Calculated properties

DFT (r2SCAN) gives monoclinic ZrPO4F (C2/c, No. 15) (remark: without LO-TO splitting) a top zone-centre optical mode of 1152 cm⁻¹.